{"compound": "amorphous aluminum tin zinc oxide (Al:Sn:Zn = 1:2:4 in atomic ratio) with interstitial hydrogen", "system": "12 sampled electron trap sites, EF at the CBM", "method": "HSE06 (relaxed in HSE06)", "remark": "a learned potential made the glass; not checked against measurements", "fraction of sites for which q = +1 is the stable charge state [%]": 83, "fraction of sites for which q = -1 is the stable charge state [%]": 17}
{"compound": "the reaction cyclo[CH(Si)CHCHCHCH]* → (Cp)* + Si* on Si-terminated Mo5Si3(110)", "method": "harmonic transition-state theory on optB88-vdW//rev-vdW-DF2", "remark": "the same calculation in rev-vdW-DF2 missed its lab check on barriers", "log10 of the forward rate constant in s⁻¹ at 200 °C": 3.3, "log10 of the forward rate constant in s⁻¹ at 300 °C": 5.1, "log10 of the forward rate constant in s⁻¹ at 400 °C": 6.3, "log10 of the reverse rate constant in s⁻¹ at 300 °C, per site at unit coverages": 9.1}
{"compound": "a single Si adatom on bare MgO(100)", "method": "PBEsol", "remark": "not checked against measurements", "adatom binding energy relative to the free atom (negative = bound) [eV]": -2.202}
{"compound": "amorphous InGaZnO4 with a low mass density of 5.24 g cm⁻³", "system": "O atom (bonded to 1 In, 1 Ga and 2 Zn; to 2 In, 1 Ga and 1 Zn without the defect; 3.13 Å from the defect) at an O vacancy (charge +2; the missing O was bonded to 1 In, 1 Ga and 1 Zn; nearest metals Zn at 1.8 Å, In at 2.3 Å, Ga at 2.5 Å, Ga at 3.5 Å and In at 4.0 Å)", "method": "HSE06 on r²SCAN geometries", "remark": "such values missed their lab check; a learned potential made the glass; includes a lasting rearrangement of the glass", "oxygen-17 quadrupolar coupling C_Q [MHz]": -2.73}
{"compound": "silicon oxycarbide (amorphous, 9 at% C, 0 at% H, model formula Si42C10O64)", "system": "reaction Si-C + HCl → Si-Cl + H-C of one molecule with one Si-C bond, for a representative 1.89 Å bond between the Si under attack (bound to 2 O, 2 C) and the leaving-group C (bound to 4 Si, at 84°, 103° and 112° to the bond)", "method": "r²SCAN on r²SCAN+rVV10 geometries", "remark": "not checked against measurements; the glass is a bond-switching model", "energy of the molecular precursor state relative to the gas-phase molecule plus the empty glass [eV]": 1.81}
{"compound": "reaction Ni(iPr-dad)2* → Ni(iPr-dad)* + iPr-dad* on Al/Ni-terminated NiAl(110) precovered with 21.9 Ni per nm²", "system": "1.64 nm² cell, iPr-dad: 1,4-diisopropyl-1,4-diazabutadiene", "method": "rev-vdW-DF2", "remark": "the barrier may be far too high, as the path may not begin at the reactant's lowest pose; the program warned about an electronic state; DFT didn't follow the whole path", "length of the breaking Ni-N bond in the transition state [Å]": 2.67, "imaginary frequency of the transition state (magnitude, rigid slab) [cm⁻¹]": 39, "transition-state net Bader charge of the adsorbate [e]": -0.21, "ZPE(TS) − ZPE(reactant state) [eV]": -0.02}
{"compound": "the aqueous cleavage of the Si-As bond of SiF3-AsH2 (a cluster model of arsenic-doped silicon) by water", "system": "3 further explicit waters, in pure water, associative path", "method": "PBE0-D3(BJ)/SMD//B3LYP-D4", "remark": "this method missed its lab check", "Gibbs free energy of the reactant complex relative to the separated reactants at 25 °C [kJ mol⁻¹]": 31.8, "G(first intermediate, adduct) − G(separated reactants) at 25 °C [kJ mol⁻¹]": 17.1, "free energy of intermediate 2 (an adduct) with respect to the isolated reactants at 25 °C [kJ mol⁻¹]": 15.1, "free energy of TS3 with respect to the isolated reactants at 25 °C for Si–As bond cleavage with 2 hydrogen transfers [kJ mol⁻¹]": 44.0, "ΔGPC relative to isolated reactants (T = 25 °C) [kJ mol⁻¹]": -47.6}
{"compound": "amorphous In-Ga-O with In:Ga = 3:1", "system": "In atom (bonded to 5 O at 2.05 to 2.30 Å), pristine, quenched model 6", "method": "r²SCAN with semicore states", "remark": "such values missed their lab check, which had only other elements; a learned potential made the glass; the sign means little, as η is near 1", "¹¹⁵In quadrupolar coupling constant C_Q [MHz]": 293}
{"compound": "amorphous In-Ga-Zn oxide (In:Ga:Zn = 1:4:1)", "system": "O atom (bonded to 3 Ga; 2.83 Å from the defect) at an O vacancy (charge +2; the missing O was bonded to 1 In, 1 Ga and 1 Zn; nearest metals Ga at 2.0 Å, Zn at 2.3 Å, In at 2.8 Å, Ga at 3.1 Å and Zn at 3.1 Å)", "method": "LAK on r²SCAN geometries", "remark": "such values missed their lab check; a learned potential made the glass; includes a lasting rearrangement of the glass", "oxygen-17 quadrupolar coupling C_Q [MHz]": 5.14}
{"compound": "Mg1 Se8 Zn7", "space_group": "F-43m", "system": "substitutional germanium impurity at the selenium site, ordered alloy, 16e, Zn×4 at 2.47 Å on average, atoms exchanged with elemental reservoirs", "method": "HSE06", "remark": "not checked against measurements", "formation energy for EF in the middle of the band gap [eV]": 4.22, "q minimizing the formation energy E_f(q) at EF = Eg/2 above the VBM [e]": 0.00, "charge-state +4 formation energy (EF at the VB maximum) [eV]": 2.06, "charge-state +2 formation energy (EF at the VB maximum) [eV]": 2.85, "charge-state +1 formation energy (EF at the VB maximum) [eV]": 3.46, "charge-state 0 formation energy (EF at the VB maximum) [eV]": 4.22}
{"compound": "bare Ir(111) surface", "system": "ordered monolayer of the phosphonic acid C6H6F9O3P (R-PO(OH)2 → RPO3H* + ½ H2, R = 1H,1H,2H,2H-perfluorohexyl), coverage 2.24 molecules nm⁻², 1 per surface cell", "method": "r²SCAN+rVV10 on rev-vdW-DF2 geometries", "remark": "not checked against measurements; a thicker slab probably binds a little more strongly", "SAM formation energy per molecule vs the unfunctionalized surface and gas-phase precursor (negative if exothermic) [eV]": -1.73}
{"compound": "amorphous In-Zn-O with In:Zn = 2:1", "system": "O atom (neighbours In at 2.07 Å (which has 4 O), In at 2.15 Å (6 O), In at 2.24 Å (6 O), In at 2.30 Å (6 O)), quenched, defect-free, sample ID 3, 1 eV broadening applied, energy calibrant: measured ZnO peak", "method": "r²SCAN with half a core hole", "remark": "such values missed their lab check; a learned potential made the glass", "X-ray absorption onset E_onset at the O K edge (0.25 Mb criterion) [eV]": 531.17, "absorption-weighted mean photon energy ⟨E⟩ at the O K edge from 528 to 548 eV [eV]": 538.34, "O K-edge XAS peak position (1st of 3 peaks) [eV]": 534.0, "E_peak (O K-edge XAS, 2nd of 3 peaks) [eV]": 538.5, "O K-edge XAS peak energy E_peak (3rd of 3) [eV]": 540.5}
{"compound": "product-side complex on the gas-phase ligand-exchange pathway from MoCl5 + In(CH3)3 to Mo(CH3)Cl4 + In(CH3)2Cl", "system": "spin multiplicity 2", "method": "ωB97X-D3(BJ)", "ΔS(298 K, 1 bar) relative to separated reactants [J/(mol K)]": -194.0, "d(Cl–In) of the additional bond between the reactants [Å]": 2.59, "order of the additional chlorine-indium bond between the two reacting species from Mayer analysis": 0.38, "Hirshfeld charge of the first reactant fragment [e]": -0.16, "total spin population on the atoms of the first reactant": 1.03}
{"compound": "cobalt monosilicide (CoSi)", "space_group": "P2_13", "system": "O atoms randomly occupying interstitial sites, c = 3.1/100 per lattice site, FM starting guess", "method": "PBEsol", "typical O–O nearest-neighbor distance [Å]": 4.13, "typical nearest-neighbor distance from O to Co [Å]": 1.85, "typical nearest-neighbor distance from O to Si [Å]": 1.72, "typical Co–Co nearest-neighbor distance [Å]": 2.66, "typical nearest-neighbor distance from Co to Si [Å]": 2.28, "typical Si–Si nearest-neighbor distance [Å]": 2.68}
{"compound": "hafnium substituting for gallium near the interface of amorphous HfO2 on amorphous InGa3Zn2O8", "system": "1.4 Å into the amorphous InGa3Zn2O8 from interface 1, at a site bonded to 5 O, Fermi level at the VBM of amorphous InGa3Zn2O8, against hcp Hf and α-Ga", "method": "r2SCAN", "remark": "one site in one model; includes a wider rearrangement of the stack; not converged with the cell's size; not checked against measurements", "defect formation energy in charge state +1 [eV]": -6.73}
{"compound": "the reaction NiI2* → NiI* + I* on Al-terminated Ni2Al3(10-11)", "method": "r²SCAN+rVV10//rev-vdW-DF2", "remark": "the same calculation in rev-vdW-DF2 missed its lab check", "forward activation barrier from the adsorbed reactant [eV]": 0.18}
{"compound": "amorphous In-Ga-Zn oxide (In:Ga:Zn = 2:3:1)", "system": "O atom (neighbours Ga at 1.94 Å (which has 4 O), Ga at 2.00 Å (4 O), In at 2.16 Å (6 O), In at 2.52 Å (6 O); 1.98 Å from the defect) at an O vacancy (charge 0; the missing O was bonded to 1 In and 2 Ga; nearest metals In at 1.6 Å, Ga at 1.8 Å, Ga at 2.1 Å, In at 2.9 Å and In at 3.6 Å)", "method": "HSE06 ΔSCF on r²SCAN geometries", "remark": "not checked against measurements; a learned potential made the glass", "O 1s BE shift vs. mean O BE of the defect-free film [eV]": 0.13}
{"compound": "amorphous Ga-Zn oxide (Ga:Zn = 5:1)", "system": "Zn atom (bonded to 4 O; 2.74 Å from the defect) at an O vacancy with one H 2.9 Å away (charge -1; as H on metal; the missing O was bonded to 3 Ga; the metals nearest to the vacant site are Ga at 1.5 Å, Ga at 1.6 Å, Ga at 2.1 Å, Ga at 3.1 Å and Ga at 3.5 Å)", "method": "r2SCAN", "remark": "such values missed their lab check; a learned potential made the glass; metals trap two of the electrons", "C_Q(⁶⁷Zn) [MHz]": 21.2, "ηQ": 0.29}
{"compound": "amorphous Ga-Zn-O with Ga:Zn = 2:1", "system": "O atom (bonded to 1 Ga and 3 Zn; 2.39 Å from the defect) at an O vacancy holding two H (charge 0; as two H on metals; the missing O was bonded to 2 Ga and 1 Zn; nearest metals Ga at 1.7 Å, Ga at 1.9 Å, Zn at 2.0 Å, Zn at 3.0 Å and Ga at 3.1 Å)", "method": "r2SCAN", "remark": "not checked against measurements; a learned potential made the glass; with the core hole its sign may differ", "ΔEB(O 1s, initial state) with respect to the pristine-film O average [eV]": 0.41, "defect-induced initial-state shift in the O 1s binding energy of the same atom [eV]": 0.35}
{"compound": "α-cristobalite SiO2(101) at a hydroxyl coverage of 4.9 nm⁻² (one OH per silanol Si)", "system": "reaction O-Sn(NMe2)3* + H2O2 → O-Sn(NMe2)2(OOH)* + HNMe2 (co-reactant's ligand exchange; following O-H* + Sn(NMe2)4 → O-Sn(NMe2)3* + HNMe2; the grafted Sn is bonded to one O of the surface), 1.63 nm² surface cell", "method": "HSE06-D3(BJ)//r²SCAN+rVV10", "energy of the slab's lowest unoccupied state relative to the vacuum level after reaction and removal of any gas-phase product [eV]": -2.12}
{"compound": "bare (110) surface of RuO2", "system": "ordered monolayer of the amine C12H27N (R-NH2 → RNH2*, R = dodecyl), coverage 3.4 molecules nm⁻², 2 per surface cell", "method": "rev-vdW-DF2", "remark": "this kind of calculation missed its lab check; r2SCAN+rVV10's magnetism here may be an artefact; without spin, though the layer may be magnetic", "ML thickness (top atom of uncoated substrate to top atom of film, leaving out H) [Å]": 9.8}
{"compound": "pristine β-Si3N4(10-10)", "system": "Zn atom (bonded to 2 C, and to 2 N of the surface) of intact adsorbed ZnEt2, adsorbate coverage of 0.76 per nm²", "method": "r²SCAN+rVV10", "remark": "at best metastable, as a reacted form is lower", "d_min(Zn–C) [Å]": 1.99, "largest bonded Zn–C distance [Å]": 2.07, "distance from Zn to the nearest surface N atom [Å]": 2.14, "maximum Zn–N bond distance to the substrate [Å]": 2.16, "height h above the top non-H atom of the adsorbate-free slab [Å]": 1.6}
{"compound": "3C-SiC (space group F-43m) doped with 1.5×10²¹ cm⁻³ Mn occupying 3.12% of the C sites", "system": "periodic charge-neutral dopants, lattice of the undoped crystal from r2SCAN, site point group m, no spin-orbit coupling", "method": "LAK on r²SCAN geometries", "remark": "not checked against measurements; another form is close in energy, and other methods may prefer it; the valence band edge is ill-defined", "computed mean energy of the lowest minority-spin Mn d level in the gap (above the valence band edge) [eV]": 0.36, "computed bottom of the lowest minority-spin Mn d level in the gap (above the valence band edge) [eV]": 0.16, "computed top of the lowest minority-spin Mn d level in the gap (above the valence band edge) [eV]": 0.540, "filling of the lowest minority-spin Mn d level in the gap [%]": 100, "share on Mn of the lowest minority-spin Mn d level in the gap [%]": 52}
{"compound": "pristine anatase TiO2(101)", "system": "surface Ti atom (bonded to 5 O, and to N of the adsorbate; 0.7 Å below the adsorbate-free surface's top heavy atom) beside intact adsorbed N2H4, adsorbate coverage of 0.86 per nm²", "method": "r²SCAN ΔSCF on r²SCAN+rVV10 geometries", "remark": "its calibration, in a metal, may not carry over; less sure, as electrons probably drifted into a level that the hole pulls down; less sure for a transition metal in a compound", "Ti 2p3/2 core ionization energy (relative to the vacuum level of the surface with no adsorbate, calibrated using one experimental peak) [eV]": 463.24}
{"compound": "zircon-type ZrSiO4", "system": "hydrogen in an interstitial position complexed with an oxygen-site vacancy, charge -2, spin 1/2, about C1 symmetry, nucleus: Si with 3 O at 1.70 to 1.72 Å, 2.75 Å from the atom with the most spin", "method": "r²SCAN on HSE06 geometries", "local spin population from Voronoi analysis [electrons]": 0.057}
{"compound": "As-substituted Si3Ge (P-4m2, 0.521% of Si atoms replaced, dopant density 1.9×10²⁰ cm⁻³)", "system": "ordered (non-random) alloy, ordered array of neutral dopants, site adjacent to 2 Si and 2 Ge atoms, undoped-host r2SCAN cell, site point group C2v, SOC off", "method": "r2SCAN", "remark": "the same calculation in HSE06 missed its lab check; another form is close in energy, and other methods may prefer it", "computed ΔEg (undoped host, same electron density, jellium background) [eV]": 0.001}
{"compound": "oxygen vacancy in 1:1:1 amorphous In-Ga-Mg oxide (In:Ga:Mg cation ratio)", "system": "site average", "method": "r2SCAN", "remark": "a learned potential made the glass; not checked against measurements; the RPA puts such levels lower in energy; at some sites another trap is over 1 eV lower", "(2+/0) thermodynamic transition level below the conduction band edge [eV]": 0.13, "trap depth below EC of the (+2/0) level, after any downhill migration hop in each charge state [eV]": 0.02, "trap depth of ε(+2/0) below the CBM, no hop between the two charge states [eV]": 0.27}
{"compound": "diffusion of the interstitial N along the coincidence interface of Al3Sc(111) with two sheets of graphene", "system": "commensurate 3:16 surface cells, θ = 30°, ε(graphene) = 1.8%, 1.8%", "method": "RPBE+D4", "remark": "the same calculation in r2SCAN missed its lab check; an idealized interface", "[10-1] migration barrier [eV]": 0.91, "[-12-1] migration barrier [eV]": 0.91, "minimum migration barrier over directions, relative to the bulk value [eV]": -0.15, "migration barrier in the easiest direction minus the bulk's, plus the segregation energy [eV]": -0.75}
{"compound": "amorphous In-Ga-O with In:Ga = 2:1", "system": "O atom (of a hydroxyl; neighbours In at 2.26 Å (which has 6 O), In at 2.32 Å (6 O); H at 0.973 Å; 0.97 Å from the defect) at interstitial H (charge +1; as a hydroxyl; nearest metals In at 2.5 Å, Ga at 2.6 Å, In at 2.6 Å, Ga at 2.8 Å and In at 2.8 Å)", "method": "LAK on r²SCAN geometries", "remark": "such values missed their lab check; a learned potential made the glass", "oxygen-17 quadrupolar coupling C_Q [MHz]": -6.40, "ηQ": 0.19}
{"compound": "the gas-phase ligand exchange SnCl4 + GeH4 → SnHCl3 + GeH3Cl", "method": "transition-state theory with Eckart tunneling on PW6B95-D3(BJ)//ωB97X-D3(BJ)", "remark": "not checked against measurements", "log10 of the high-pressure-limit rate constant (cm³ molecule⁻¹ s⁻¹) at 100 °C": -31.9, "log10 of the high-pressure-limit rate constant (cm³ molecule⁻¹ s⁻¹) at 200 °C": -27.8, "log10 of the high-pressure-limit rate constant (cm³ molecule⁻¹ s⁻¹) at 300 °C": -25.1, "log10 of the high-pressure-limit rate constant (cm³ molecule⁻¹ s⁻¹) at 400 °C": -23.2}
{"compound": "ditantalum nitride (Ta2N)", "space_group": "P-31m", "system": "argon in an interstitial position, a further low-energy site, Ar surrounded by 6 Ta and 8 N, offset 2.16 Å from the closest undisplaced Ta position", "method": "r2SCAN", "lowest of the three local vibrational mode energies of Ar (host atoms fixed) [meV]": 29, "Ar LVM energy (middle of 3 modes, fixed host) [meV]": 29, "vibrational quantum hν of Ar in a rigid host (stiffest of three modes) [meV]": 43}
{"compound": "hexagonal La2O3", "space_group": "P-3m1", "system": "Y on La's site next to Zr on La's site, charge +1, on the O site with 4 La at 2.37 to 2.45 Å, atom: Y with 7 O at 2.27 to 2.67 Å, part of the defect", "method": "HSE06 ΔSCF on r²SCAN geometries", "remark": "such values missed their lab check, which had only other elements", "Y 3d core-level binding energy shift relative to substitutional Y on the La site in charge state 0 [eV]": -0.09}